Calculated properties

* Ag2ZnTiS3Te (Cm): MACE-MPA-0+D3(BJ) (machine-learned potential) Hill shear modulus 11.84 GPa, modulus of elasticity (Hill average) 32.95 GPa, Poisson's ratio (Hill) 0.391, isotropic aggregate VP 3.665 km/s, aggregate shear-wave velocity VS 1.548 km/s, ΘD (elastic) 182.7 K